First-principles data

## Sb substituting for Ta in amorphous Ta₅₀C₂₅N₂₅, arithmetic mean over sites
PBEsol on r2SCAN geometries results
remark: not checked against measurements; a learned potential made the glass; only 1 site gave a value; sites were chosen for an easy hop of the host's atom
jump barrier into an adjacent tantalum vacancy: 0.51 eV

## cubic diamond (C), substitutional Mg impurity next to a substitutional B impurity, charge +1, spin 1, about C3v symmetry, nucleus: Mg with 1 B at 1.87 Å and 11 C at 1.92 to 2.57 Å, part of the defect, 1.92 Å from the atom with the most spin
PBEsol on HSE06 geometries results
remark: the isotropic part lacks core polarization
²⁵Mg isotropic hyperfine coupling constant: 8.19 MHz
axial component b of the ²⁵Mg hyperfine tensor (A_∥ = A_iso + 2b): 2.23 MHz

## a shorted capacitor of polar (Pca21) Hf0.5Zr0.5O2 (001) between Ti-ended TiN(111) electrodes, 8 cation planes thick, ordered alloy, rock-salt TiN strained to fit the film, abrupt single-domain model, polarization counted from cubic fluorite, polarized from bottom to top, with one O vacancy between cation planes 2 and 3 from the bottom, on a site that is threefold in the bulk, one per 79 Å², neutral cell, planes counted from the interface that the polarization points away from
r2SCAN+rVV10 results
remark: not checked against measurements; the film became distorted at an interface
PDOS of cation plane 7 at the Fermi level: 0.058 per eV per cation
PDOS of cation plane 8 at the Fermi level: 0.32 per eV per cation

## zinc-blende GaP [F-43m], Tc on Ga's site, charge -1, spin 1/2, about C3v symmetry, nucleus: Tc with 4 P at 2.29 to 2.33 Å, part of the defect and with the most spin
HSE06 results
remark: transition-metal guests' couplings missed their lab check; the orbital term is left out, and may be large
⁹⁹Tc Fermi contact coupling: -119 MHz
technetium-99 anisotropic hyperfine coupling b (A∥ = a + 2b): 106 MHz

## LiF(100), ligand transfer F* + BFCl2 → Cl* + BF2Cl, which hands Cl to a top Li atom (originally bonded to 5 F), 1.18 nm² slab cell
r2SCAN+rVV10 results
remark: this method missed its lab check on barriers; a higher saddle may lie on the way; a lower path may exist; the saddle covers only a later part of the step
forward activation barrier starting from the adsorbed reactant: 0.60 eV
transition-state energy vs. reactants at infinite separation: -0.37 eV

## the gas-phase ligand exchange WO(CH3)3F + Al(CH3)3 → WO(CH3)4 + Al(CH3)2F
ωB97M-V//ωB97X-D3(BJ) results
remark: not checked against measurements; a lower saddle may exist
H(TS) − ΣH(isolated starting reactants) at 298 K for step 2 of 2 on the singlet path: -29.5 kJ/mol

## O/Ru(0001) at θ = 1/4 ML, hcp hollow sites, (2×2), band of the rock of CH3 bonded to N (mixed with the antisymmetric N-C stretch of CH3 bonded to N; the 2nd highest in wavenumber of 3 such; 2 modes per cell) at the reacting site after the step SiMe3(NMe2) → SiMe3* + NMe2*, 1.0 nm² per periodic cell
rev-vdW-DF2 results
remark: not checked against measurements; the product may have lower forms
infrared intensity per cell for polarization perpendicular to the surface: 0.6 km/mol

## monoclinic HfO₂ [P2₁/c, #14], Li interstitial next to a La substitutional on Hf, charge +1, spin 1/2, about C1 symmetry, nucleus: Hf with 7 O at 2.01 to 2.21 Å, 2.21 Å from the atom with the most spin
PBEsol on HSE06 geometries results
Voronoi spin population of the atom: -0.004 electrons

## amorphous oxide of Ga and Zn in the atomic ratio 5:1, Ga atom (bonded to 4 O; 3.85 Å from the defect) at an O vacancy with one H 2.0 Å away (charge -1; as H on metal; the missing O was bonded to 3 Ga; the metals nearest to the vacant site are Ga at 1.2 Å, Ga at 1.5 Å, Ga at 2.9 Å, Ga at 3.3 Å and Ga at 3.5 Å)
r2SCAN results
remark: such values missed their lab check; a learned potential made the glass; metals trap two of the electrons; includes a lasting rearrangement of the glass
⁷¹Ga QCC (C_Q): -12.7 MHz
electric field gradient asymmetry parameter: 0.29

## gaseous GaMe2(hmds), name: (bis(trimethylsilyl)amido)dimethylgallium
ωB97M-V//ωB97X-D3(BJ) results
Ga(4p) character of the attached electron's orbital at the anion's equilibrium geometry: 52 %
Ga(4s) character of the attached electron's orbital at the anion's equilibrium geometry: 17 %
C(2p) character of the attached electron's orbital at the anion's equilibrium geometry: 9 %
H(1s) character of the attached electron's orbital at the anion's equilibrium geometry: 6 %
C(2s) character of the attached electron's orbital at the anion's equilibrium geometry: 4 %
contribution from outside the free atoms' occupied shells to the extra electron's orbital in the optimised anion: 7 %

## amorphous phase of In-Ga-Zn-O with 2:1:1 cation stoichiometry, H atom (neighbours In at 2.01 Å (which has 5 O), In at 2.25 Å (4 O), In at 2.28 Å (4 O); nearest O at 2.65 and 2.74 Å) at an O vacancy holding one H (charge 0; as H on metal; the missing O was bonded to 3 In and 1 Zn; nearest metals In at 2.0 Å, In at 2.1 Å, In at 2.4 Å, Zn at 2.5 Å and Zn at 3.5 Å)
LAK on r2SCAN geometries results
remark: not checked against measurements; a learned potential made the glass; it may ionize in a larger cell; this form is never the stable one in HSE06
¹H Fermi contact hyperfine coupling: 152 MHz
¹H HFCC (smallest-magnitude principal component): 145 MHz
¹H hyperfine coupling tensor principal component (intermediate in magnitude): 146 MHz
¹H A-tensor principal value (largest by absolute value): 164 MHz

## a single In adatom at an A step (with a square microfacet) of Al(111)
transition-state theory on PBEsol with r2SCAN+rVV10's prefactor results
remark: the same calculation in r2SCAN+rVV10 missed its lab check on barriers; the prefactor is assumed, and may be tenfold off
frequency per pathway of exchange descent at the step edge at 25 °C: 1.2e+09 s⁻¹
frequency per pathway of exchange descent at the step edge at 100 °C: 4.5e+09 s⁻¹
frequency per pathway of exchange descent at the step edge at 250 °C: 2.1e+10 s⁻¹

## amorphous In-Ga-Zn oxide (In:Ga:Zn = 5:1:3), In atom (bonded to 6 O; 3.61 Å from the defect) at interstitial H (charge +1; as a hydroxyl; nearest metals Zn at 2.6 Å, In at 2.6 Å, In at 2.7 Å, In at 2.7 Å and In at 2.8 Å)
LAK on r2SCAN geometries results
remark: such values missed their lab check, which had only other elements; a learned potential made the glass
QCC C_Q for In-115: 249 MHz

## amorphous oxide of Ga and Zn in the atomic ratio 1:2, O atom (bonded to 1 Ga and 3 Zn; 3.54 Å from the defect) at interstitial H (charge -1; as a hydroxyl; nearest metals Zn at 2.3 Å, Zn at 2.4 Å, Zn at 2.6 Å, Zn at 2.7 Å and Ga at 3.0 Å)
r2SCAN results
remark: such values missed their lab check; a learned potential made the glass; metals trap two of the electrons, and in HSE06 such forms are almost never as stable as charge +1; includes a lasting rearrangement of the glass; the sign means little, as η is near 1
C_Q(¹⁷O): -2.36 MHz
electric field gradient asymmetry parameter: 0.98

## MoP [P-6m2, #187], K diffusion via vacancies, occupying the Mo lattice site, associated with a missing Mo atom
optB86b-vdW on r2SCAN geometries results
remark: not checked against measurements; a structure wasn't relaxed in its final electronic state; an upper bound; activation energies built on it missed their lab check
activation energy for migration within the (001) plane: 3.88 eV
upper bound on the migration barrier for three-dimensional diffusion: 5.44 eV
highest transition-state energy among the impurity hops, referenced to the ground-state impurity–vacancy complex: 0.65 eV

## GaN, K substitutional on Ga, charge +1, spin 3/2, about Cs symmetry, nucleus: Ga with 4 N at 1.93 to 1.95 Å, 1.95 Å from the atom with the most spin
PBEsol on HSE06 geometries results
remark: a state with opposed spins is lower; the ground state is unsure; the isotropic part lacks core polarization
A_iso(⁶⁹Ga): -23.7 MHz
anisotropic part (A∥ − a_iso)/2 of the ⁶⁹Ga hyperfine interaction: -0.47 MHz

## β-Si₃N₄(0001) functionalized with NH₂ at 6.0/nm² and NH at 6.0/nm², band of the symmetric N-H stretch of weakly hydrogen-bonded NH2 bonded to Hf and Si (the higher in wavenumber of 2 such; one mode per cell) at the reacting site after the step N-HfCl2(NH2)* + NH3 → N-HfCl(NH2)2* + HCl (earlier: HfCl4 binds at N-H and loses Cl as HCl, then NH3 replaces the grafted group's Cl with NH2, releasing HCl), 1.5 nm² per periodic cell
rev-vdW-DF2 results
remark: the product may have lower forms
avg. bond length (stretching bonds): 1.021 Å

## unsupported 6-cation-layer HfO₂ (101) slab cleaved from the tetragonal P42/nmc phase, Miller indices on a 3.6 × 3.6 × 5.2 Å lattice, 2 H₂O on both surfaces, 2 Gd dopant(s) on Hf sites + 1 O vacancy per 45 Å², dopants in the central layers of the film
one-shot HSE06 on r2SCAN+rVV10 orbitals and geometries results
remark: not checked against measurements; the doped film is only metastable; sensitive to the arrangement of H; the k-mesh can miss a band edge; 4f levels left out
IE at the face with the higher vacuum level in the undoped film: 7.72 eV
I_P at the lower-vacuum-level face (pre-doping): 6.80 eV
electron affinity of the surface that had the higher vacuum level before doping: 2.55 eV
electron affinity at the face with the lower pre-doping vacuum level: 1.64 eV
calculated E_g (counting any surface states): 5.17 eV

## aqueous oxidation of the Ge-Si bond of GeH2-Si on an edge of a ten-atom cage cut from silicon and capped with H, as on a (100) face, with Si elsewhere (a cluster model of SiGe) by peracetic acid, 3 extra explicit H2O, [etchant] = 1 M, multistep oxidation pathway
LC-ωPBE-D3(BJ)/SMD//B3LYP-D4 results
remark: this method missed its lab check
ΔG of the reactant complex vs. separated reactants (25 °C): 20.3 kJ/mol
relative Gibbs energy of TS1 (Si-O formation, 25 °C, separated reactants taken as zero): 107.5 kJ/mol
ΔG(INT) vs. separated reactants (bond intact, 25 °C): 105.3 kJ/mol
Gibbs energy of the second transition state relative to the separated reactants (Ge-O forms, Ge-Si breaks, O-O breaks and H transfer, 25 °C): 131.7 kJ/mol
ΔG_PC relative to isolated reactants (T = 25 °C): -374.4 kJ/mol

## amorphous In-Ga oxide (In:Ga = 3:1), In atom (bonded to 5 O; 2.63 Å from the defect) at an O vacancy with one H 3.6 Å away (charge -1; as H on metal; the missing O was bonded to 3 In and 1 Ga; the metals nearest to the vacant site are Ga at 1.3 Å, In at 1.7 Å, In at 2.6 Å, In at 2.6 Å and In at 3.7 Å)
r2SCAN results
remark: not checked against measurements; a learned potential made the glass; metals trap two of the electrons, and in HSE06 such forms are almost never as stable as charge +1; without the cell's charged background, about 0.2 eV higher per unit of positive charge; with the core hole its sign may differ
initial-state In 1s core-level shift (CLS) from the mean In binding energy in the defect-free film: -0.07 eV
In 1s BE shift (initial state only, same atom, defective minus pristine): -0.54 eV

## V_O + 2 H near the a-Hf₀.₅Zr₀.₅O₂/a-SiO₂ interface, within non-crystalline Hf₀.₅Zr₀.₅O₂, 1.2 Å from interface no. 1
HSE06 results
remark: one site in one model; not checked against measurements
binding energy of 2 H relative to free atoms (positive = bound), with the Fermi level at the conduction band minimum of amorphous Hf₀.₅Zr₀.₅O₂: 2.14 eV

## amorphous InGaZnO4 (cooled at 3 K/ps), O atom (of those within 4 Å) whose 1s level changes most at an O vacancy (charge 0)
r2SCAN with a full core hole results
remark: such values missed their lab check; a learned potential made the glass; some sites may ionize in a larger cell; some sites include a lasting rearrangement of the glass
photon energy at which the O K-edge absorption cross-section rises to 0.25 Mb (mean of the 6 sites where the absorber is bonded to 1 In, 1 Ga and 1 Zn, 1 eV broadening, calibrated on the experimental ZnO peak): 531.64 eV
site-averaged O K-edge XANES centroid (31 sites, range 528–548 eV, broadening 1 eV, aligned to the experimental ZnO peak): 538.54 eV
center of gravity of the O K-edge absorption spectrum between 528 and 548 eV (broadened by 1 eV, calibrated against the measured peak of ZnO, lowest of 31 sites): 537.95 eV
centroid energy E_c of the O K-edge X-ray absorption spectrum (integration window 528–548 eV, 1 eV broadening, measured ZnO peak as energy calibrant, largest value for 31 sites): 539.08 eV
O K-edge NEXAFS centroid variability between sites (1 SD, n = 31): 0.28 eV

## ligand release Al(CH₃CH(CH₂)CH₃)F* → AlF* + CH₃CH(CH₂)CH₃* on the Al-terminated D023 ZrAl₃(110) slab
RPBE//rev-vdW-DF2 results
remark: this method puts whole depositions too far uphill
energy of reaction with all species adsorbed separately: 0.43 eV

## Pca2₁ ZrO₂ with Sc on 12.5% and Mo on 6.25% of the cation sites, stress-free, one Zr₂₆Sc₄Mo₂O₆₄ SQS, homogeneous ferroelectric reversal along the tetragonal-mediated path
PBEsol results
remark: not checked against measurements
polarization switching barrier: 22.3 meV per formula unit
relative energy of the reversed state (initial state = 0, dopants not redistributed): 1.7 meV per formula unit
spontaneous polarization P_s (half the switched charge along c): 49.9 μC/cm2

## Li/Ti co-substituted wurtzite AlN with cation-site fractions of 2.08% Li and 4.17% Ti, no applied stress, one quasirandom Al₄₅Ti₂LiN₄₈ supercell, lowest-energy route found for polarity inversion of 48 f.u., path unconstrained
PBEsol results
remark: not checked against measurements
polarization switching barrier: 81.1 meV per formula unit

## Mo₂N [I4₁/amd, #141], Pt substitutional on Mo
RPBE on r2SCAN geometries results
remark: not checked against measurements; the host's order may not be its lowest; the perfect host can distort, which makes this less sure; may not be converged with the cell's size
dissolution energy of Pt with elemental bulk Pt and Mo as reference states: 0.93 eV

## a-SiO₂ terminated by OH at an areal density of 4.1 nm⁻², band of the bend of OH bonded to Hf and Si (mixed with the Si-O stretch of O bonded to Hf and Si; one mode per cell) at the reacting site after the step O-H* + O-Hf(OH)3* → (O)2Hf(OH)2* + H2O (earlier: HfCl4 binds at O-H and loses Cl as HCl, then H2O replaces the grafted group's Cl with OH, releasing HCl (three times)), 1.5 nm² per periodic cell
PBEsol results
remark: not checked against measurements; one small patch, and a learned potential made the glass; the product may have lower forms
infrared intensity per cell for polarization perpendicular to the surface: 0.0 km/mol

## TiSi₂ [Cmcm, #63], diffusion of interstitial C, ∥ [001], fastest axis
r2SCAN + harmonic transition-state theory results
remark: not checked against measurements; most of the impurity would be trapped at vacancies, so a measured diffusivity would be lower
log₁₀[D(100 °C)/(m² s⁻¹)]: -28.5
log₁₀[D(400 °C)/(m² s⁻¹)]: -18.3
log₁₀[D(800 °C)/(m² s⁻¹)]: -13.7
Arrhenius activation energy E_a of diffusion at 400 °C: 1.68 eV
log10 of the diffusion pre-exponential factor D_0 (m²/s) at 400 °C: -5.7

## protolytic ligand substitution of NbI₅(g) with CH₃CH(CH₃)OH(g) that produces Nb(CH₃CH(CH₃)O)I4(g) and releases HI(g)
r2SCAN-D4//ωB97X-D3(BJ) results
remark: the same calculation in ωB97M-V missed its lab check on transition metals' reaction enthalpies
Δ_rH(298 K): -57.6 kJ/mol

## Ta [Im-3m], Zn on Ta's site next to a vacancy of Ta, in the lowest form on its migration path
RPBE results
remark: a rival form or path lies close; the same calculation in PBEsol missed its lab check
relaxation volume ΔV_rel: -11.7 Å^3

## bare Rh(111) surface, band of the symmetric Rh-Si stretch of SiH bonded to three Rh (one mode per cell) at the reacting site before the step SiH3* → SiH2* + H* (earlier: SiH4 dissociates at its bond to H), 1.0 nm² per periodic cell
r2SCAN+rVV10 results
remark: not checked against measurements; two H had left the Si atom beforehand, which the equation doesn't show
infrared intensity per cell for polarization perpendicular to the surface: 4.1 km/mol

## amorphous oxide of Ga and Zn in the atomic ratio 2:1, O atom (neighbours Ga at 1.92 Å (which has 4 O), Zn at 1.94 Å (4 O), Zn at 2.00 Å (4 O), Zn at 2.16 Å (4 O)), undefected host, quenched structure no. 4, broadening width 1 eV, energies corrected to reproduce the experimental peak in ZnO
r2SCAN with half a core hole results
remark: not checked against measurements; a learned potential made the glass
O K-edge absorption cross section at the 1st of 4 peaks: 1.28 Mb
cross section at the 2nd of 4 maxima in the O K-edge NEXAFS: 0.96 Mb
absolute height of the 3rd of 4 oxygen K-edge absorption peaks: 0.70 Mb
photoabsorption cross-section σ at O K-edge peak 4 of 4: 0.60 Mb